First-principles data

## BaPbOS [R3m], -1% [0001] uniaxial strain
MACE-MPA-0 (machine-learned potential) results
volume: 24.9 Å³ per atom